First-principles data

Bi substituting for Sb in Ca4Sb2S [I-42d] (1 in 8) was studied in HSE06, where its lattice constant a equals 9.161 Å, its lattice constant c equals 9.569 Å, its mean distance from the doped site to its 8 nearest neighbours equals 3.269 Å and its change in volume per atom equals 0.797 %.
An O-for-N substitution (6-fold site) in Ca3NbN3 [#63] (1 in 12) was studied in DD-r2SCANH (remark: doubtful: the k-mesh, or the interpolation on it, may be too coarse), where its theoretical widest gap near the Fermi level equals 0.563 eV.
A Ge-for-Sb substitution in a sheet of Bi2Sb2Ga2Te9 (1 in 4) was studied in r2SCAN, where its work function equals 4.97 eV.
Sc2Co3Sn2 [#8] was studied in r2SCAN, where its volume equals 16.3 Å³ per atom.
Within r2SCAN, a La-for-Ca substitution in Ca2Pd4Ge3Si [#21] (1 in 6) is found to have a lattice constant a of 5.964 Å, a lattice constant b of 6.063 Å, a lattice constant c of 10.26 Å, a mean distance from the doped site to its 16 nearest neighbours of 3.311 Å and a change in volume per atom of 0.818 %.
Within PBEsol, Ti3MoC4 [I4/mmm] is found to have a lowest optical phonon at the zone centre (negative if imaginary) of 232.3 cm⁻¹.
The (10-10) facet of ScPd2Sn [#194] (3.9 Å film) was studied in PBEsol, where its density of states within about 0.2 eV of the Fermi level equals 0.602 states/eV per atom.
MnFe3Pt4Ni8 [Pmm2] was studied in r2SCAN, where its density of states within about 0.4 eV of the Fermi level equals 0.560 states/eV per atom, its spin polarisation near the Fermi level equals -49.10 % and its largest spin moment on one atom equals 3.776 μB.
Within LDA+U, a neutral F vacancy in LiSrCuF6 [#149] (27-atom cell) is found to have a net spin moment of the cell of 5 μB and a largest spin moment on one atom of 1.171 μB.
Al2SSe2 [#44] was studied in PET-OMAD-S+D3(BJ) (machine-learned potential), where its shear modulus (Hill average) equals 22.75 GPa, its Young's modulus (Hill average) equals 57.10 GPa, its Poisson's ratio (Hill average) equals 0.255, its longitudinal speed of sound in a polycrystal equals 4.363 km/s, its transverse speed of sound in a polycrystal equals 2.502 km/s and its elastic Debye temperature equals 294.0 K.
Within LDA, the (100) facet of WCo2Pt [#119] (7.3 Å film) is found to have a density of states within about 0.2 eV of the Fermi level of 1.369 states/eV per atom, a spin polarisation near the Fermi level of -33.61 % and a largest spin moment on one atom of 1.453 μB.
The (001) facet of GdRu2B2 [#70] (7.3 Å film) was studied in PBEsol, where its work function equals 3.66 eV.
An O-for-Cl substitution (site 2 of 3) in MoSCl3 [#2] (1 in 24) was studied in r2SCAN+D3(BJ), where its lattice constant a equals 6.382 Å, its lattice constant b equals 8.881 Å, its lattice constant c equals 9.583 Å, its mean distance from the doped site to its 2 nearest neighbours equals 1.948 Å and its change in volume per atom equals -0.903 %.
Within r2SCAN, a N-for-As substitution in Al4PAs2Sb [#38] (1 in 12) is found to have a lattice constant a of 4.022 Å, a lattice constant b of 8.060 Å, a lattice constant c of 11.39 Å, a mean distance from the doped site to its 4 nearest neighbours of 2.020 Å and a change in volume per atom of -3.080 %.
Within r2SCAN-L, neutral antisite S on the Sn sublattice (next to 4 S and 2 Se) in TiSn3S6Se2 [#5] (24-atom cell, from the pure elements) (remark: doubtful: it includes the strain energy of another functional's geometry) is found to have a formation energy of 2.33 eV.
Be2Ag4SiGeTe8 [#38] was studied in BEEF-vdW, where its volume equals 29.9 Å³ per atom.